diamond cubic Si (space group Fd-3m), Ge on Si's site next to Zn on Si's site, charge 0, spin 1, about Cs symmetry, nucleus: Si with 4 Si at 2.36 to 2.37 Å, 6.68 Å from the atom with the most spin, mean of 2 alike | HSE06 (remark: the ground state is unsure) | site spin magnetisation (Voronoi-cell integration) 0.032 electrons | s-projected spin magnetization within the atom's PAW sphere 0.002 electrons | PAW-sphere p spin population of the atom 0.014 electrons | atomic d spin population ρ_d (PAW sphere) 0.001 electrons
aqueous cleavage of the Si-Si bond of Si(OSiH3)(SiH3)(OH)-SiH3 (a cluster model of silicon with oxygen) by F⁻, microsolvated by 3 extra waters, 1 mol/L etchant, associative route | ωB97M-V/SMD//B3LYP-D4 (remark: this method missed its lab check) | electronic energy change on forming the reactant complex from the isolated reactants -49.1 kJ/mol | electronic energy ΔE of the first TS (formation of the silicon-fluorine bond) with the isolated reactants as zero -25.1 kJ/mol | electronic energy of INT (adduct) relative to infinitely separated reactants -54.9 kJ/mol | electronic energy of the second transition state relative to the separated reactants (Si-Si breaks and H transfer) -26.5 kJ/mol | electronic energy of the post-reaction complex with respect to the separated reactants -151.4 kJ/mol
perovskite SrHfO3 with 1 Al and 1 Ta both substituting for Hf per 8 formula units, lowest-energy configuration found, zero stress, space group P-1, pseudocubic axes with a ≤ b ≤ c | r2SCAN+rVV10 (remark: this method missed its lab check) | a-axis soft-mode frequency 208 cm^-1 | b-axis soft-mode frequency 74 cm^-1 | c-axis soft-mode frequency 74 cm^-1 | soft-mode dielectric strength normalised to the sum over all polar phonons (E ∥ a) 0.10 | relative contribution of the soft mode to the lattice dielectric constant along b 0.22 | soft-mode fraction of the ionic dielectric tensor component ε_ion,cc 0.12
adatom of H on free-standing puckered monolayer GeSe | rev-vdW-DF2 (remark: its spin or shape changed in this method; such values missed their lab check) | ε(+1/-1) − E_v 0.60 eV | E_c − ε(+1/-1) 0.58 eV | ε(+1/-1) vs. vacuum -4.11 eV
atomic Cl adsorbed on hydroxylated MgO(111), with 13.1 bridging OH per nm², adsorbate surface density 1.09 × 10¹⁸ m⁻² | RPBE-D3//r2SCAN+rVV10 (remark: not checked against measurements; the gap nearly closes, so it's sensitive to the cell and method) | adsorption energy (negative if bound) -1.59 eV | adsorption energy per half Cl2 molecule consumed, free Cl2 as reference -0.29 eV
ordered Hf0.5Zr0.5O2 (space group No. 7), F substituting for O next to F substituting for O, polar orthorhombic phase, Hf and Zr in alternate (001) planes, charge -2, on the O site with 2 Zr at 2.04 to 2.16 Å and 1 Hf at 2.13 Å and the O site with 2 Zr at 2.03 to 2.16 Å and 1 Hf at 2.13 Å, atom: F with 1 Hf at 2.10 Å, 2 Zr at 2.12 to 2.31 Å, 4 O at 2.45 to 2.72 Å and 1 F at 2.53 Å, part of the defect | PBEsol ΔSCF on r2SCAN geometries (remark: such values missed their lab check, which had only other elements) | F 1s core-level shift with respect to F_O in the +1 charge state -0.50 eV
gaseous YI, name: yttrium monoiodide | binary-encounter-Bethe (BEB) theory on Hartree-Fock orbitals with an ωB97M-V threshold (remark: not checked against measurements; Hartree-Fock's electronic state may differ from DFT's) | Maxwellian electron-impact ionization rate coefficient at T_e = 2 eV 2.8e-15 m³/s | Maxwellian electron-impact ionization rate coefficient at T_e = 3 eV 1.2e-14 m³/s | Maxwellian electron-impact ionization rate coefficient at T_e = 5 eV 4.4e-14 m³/s | Maxwellian electron-impact ionization rate coefficient at T_e = 10 eV 1.4e-13 m³/s
the gas-phase dissociative ionization e⁻ + SiCl(OMe)3 → SiCl(OMe)2⁺ + OCH3 + 2 e⁻ | ωB97M-V//ωB97X-D3(BJ) (remark: not checked against measurements) | minimum energy thermochemically required for the reaction at 0 K 11.82 eV
InGaZnO4 (amorphous, low density, 4.75 g/cm³), O atom (neighbours Zn at 1.94 Å (which has 3 O), Zn at 2.06 Å (3 O), In at 2.20 Å (5 O), In at 2.21 Å (5 O); 2.78 Å from the defect) at an O vacancy (charge +2; the missing O was bonded to 1 In and 3 Zn; nearest metals In at 2.0 Å, Zn at 2.0 Å, Zn at 2.3 Å, Zn at 3.1 Å and Zn at 3.2 Å), 1 eV line broadening, absolute energy scale set by the measured peak of ZnO | r2SCAN with half a core hole (remark: not checked against measurements; a learned potential made the glass) | O K-edge XANES peak height (absolute cross section, peak 1 of 3) 1.14 Mb | O K-edge absorption cross section at the 2nd of 3 peaks 1.13 Mb | O K-edge NEXAFS cross section at the 3rd of 3 maxima 0.50 Mb
AlN (aluminum nitride) (space group No. 186), ordered alloy with calcium at a site fraction x = 1/8 on the aluminum sublattice, wurtzite structure, neutral Al7CaN8 cell of symmetry Cm, in tension along [0001], other stresses relaxed | r2SCAN (remark: the cell distorts with no load, and only one orientation of that was followed) | true stress at 12.2% tensile strain 30.1 GPa | true stress at 12.5% tensile strain 30.3 GPa | true stress at 12.8% tensile strain 29.5 GPa
parallel bilayer of GaSe-type AlS on H-MoTe2 in AbA AbbA stacking, sites labeled bottom to top, uppercase for anions and lowercase for cations, strained to the same lattice parameter | rev-vdW-DF2 (remark: not checked against measurements; sensitive to the choice of valence shells) | energy relative to AbA BccB stacking 70.16 meV per unit cell | d_int (distance between the layers' facing atomic planes) 3.941 angstrom
WF6 adsorbed on dried amorphous SiO2, with strained, exposed Si and 1.4 free OH per nm², coverage 0.69 per nm², reacted: split into WF5 (on O) and F (on Si), 1 W-F bond opened | r2SCAN+rVV10 (remark: this method missed its lab check; one small patch, and a learned potential made the glass; the surface is metastable, as it has a lower form; other products may be lower) | adsorption energy of the reacted state relative to the gas-phase molecule (negative if exothermic) -3.63 eV
amorphous indium gallium oxide with an atomic In:Ga ratio of 3:1, O atom (bonded to 2 In and 1 Ga; 3.56 Å from the defect) at an O vacancy holding one H (charge +1; as H on metal; the missing O was bonded to 4 In; nearest metals In at 2.1 Å, In at 2.2 Å, In at 2.3 Å, In at 3.0 Å and Ga at 3.3 Å) | r2SCAN (remark: not checked against measurements; a learned potential made the glass; without the cell's charged background, about 0.2 eV higher per unit of positive charge; with the core hole its sign may differ) | initial-state O 1s binding energy relative to the average for oxygen in the defect-free film -0.07 eV | O 1s binding energy shift without final-state effects, relative to the same atom in the absence of the defect 0.22 eV
reaction ScCp3(g) + 3 Al(CH3)3(g) → Al3Sc(s) + 24/5 CpH(g) + 33/5 H2(g) | rev-vdW-DF2 (remark: this method missed its lab check, putting depositions too far uphill) | reaction energy (electronic) 6.17 eV | Gibbs free energy of reaction at 200 °C and 1 bar partial pressure of each gas 1.64 eV | Gibbs free energy of reaction at 300 °C and 1 bar partial pressure of each gas 0.92 eV | Gibbs free energy of reaction at 400 °C and 1 bar partial pressure of each gas 0.20 eV
thermal ALD of Mo on Mo(110) from Mo(CO)6, then H2O, doses: 10 Pa for 2 s then 100 Pa for 10 s, with 5 s purges | a mean-field microkinetic model on RPBE//rev-vdW-DF2 (worse than guessing on published processes) (remark: this model missed its lab check; the model has no sink for the precursor's carbon, so any that stays limits growth; saturation is unsure, as dense layers rebuild the surface; unlimited, CVD-like growth from an endless supply of gas, with solid Mo2C favoured) | net Mo deposition per ALD cycle at 400 °C 71000 atoms/nm²
180°-twisted ZrSe2 bilayer with AbC CbA stacking, with +4% biaxial strain applied, stacking notation starts at the bottom, capitals mark anions | HSE06-D3(BJ) on r2SCAN+rVV10 geometries (remark: not checked against measurements; sensitive to the layer spacing, which this method didn't relax) | total energy relative to the AbC AcB stacking 120.58 meV per unit cell
clean RuAl(110) surface, S atom (bonded to H and C, and to 2 Ru of the surface) of intact adsorbed MeSH, adsorbed at a surface density of 1.00 × 10¹⁴ per cm² | r2SCAN ΔSCF on r2SCAN+rVV10 geometries (remark: its lab check passed, but had no case like this; at best metastable, as a reacted form is lower) | S 2p3/2 binding energy (referenced to the Fermi level, calibrated to one measured line) 164.23 eV
amorphous In-Ga-Zn-O (In:Ga:Zn = 2:1:3), In atom (bonded to 5 O; 3.68 Å from the defect) at an O vacancy (charge +2; the missing O was bonded to 2 In and 1 Zn; nearest metals Zn at 2.1 Å, In at 2.2 Å, In at 2.3 Å, In at 3.3 Å and Zn at 3.5 Å) | HSE06 on r2SCAN geometries (remark: such values missed their lab check, which had only other elements; a learned potential made the glass) | nuclear quadrupole interaction constant C_Q(¹¹⁵In) 104 MHz
Al(Me-amd) adsorbed on Ru(10-11), Me-amd: N,N'-dimethylacetamidinate | r2SCAN+rVV10//rev-vdW-DF2 (remark: the same calculation in rev-vdW-DF2 missed its lab check) | ΔE_f [Al(s), CH4(g), NH3(g), H2(g) reference] 0.95 eV
V_O near the SiO2/Si3N4 interface, interface 1, depth 0.2 Å into a-Si3N4, 2 silicon neighbors | HISS (remark: one site in one model; a metastable level in HSE06; the glass itself may hold the carrier; the defect moves or rebonds away from this site; not converged with the cell's size; the same calculation in HSE06 missed its lab check) | (+2/+1) charge transition level above the a-Si3N4 VBM 0.82 eV
unsupported ultrathin film of alpha-phase Al2O3 (corundum, R-3c) consisting of 3 cation layers parallel to (01-12), indexed with a = 4.8 Å, b = 4.8 Å, c = 13.0 Å, no adsorbates | r2SCAN+rVV10 (remark: not checked against measurements) | mean M–(μ_2-O) bond distance on the face with the higher vacuum energy level 1.71 angstrom | Bader charge averaged over O atoms bound to 2 cations on the face of higher vacuum level -1.61 e | mean M–(μ_3-O) bond distance on the face with the higher vacuum energy level 1.81 angstrom | Bader charge averaged over O atoms bound to 3 cations on the face of higher vacuum level -1.66 e
the reaction CH3CH2CH2* → CH3CHCH2* + H* on Ni/Si-terminated NiSi(111) | RPBE//rev-vdW-DF2 (remark: the barrier may be too low, as DFT didn't follow the whole path) | activation energy (E_a) relative to the adsorbed reactant state 1.61 eV
4H-SiC (space group P63mc), interstitial N, 4H polytype, charge +2, spin 1/2, about Cs symmetry, nucleus: Si with 4 C at 1.84 to 1.90 Å, 2.67 Å from the atom with the most spin | HSE06 (remark: the isotropic part lacks core polarization) | isotropic hyperfine constant a(²⁹Si) -32.2 MHz | anisotropic ²⁹Si hyperfine constant b (A∥ = a + 2b) -13.6 MHz
the gas-phase dissociative electron attachment e⁻ + AlFBr → AlBr + F⁻ | ωB97M-V//ωB97X-D3(BJ) (remark: not checked against measurements) | minimum energy thermochemically required for the reaction at 0 K 1.12 eV